With PBEsol, we obtain for the point defect Li$_{i}$ (q = 0) in C$_5$NbSi$_4$ in P3m1, no. 156 (70-atom supercell, elemental reference states) a formation energy of 0.49 eV.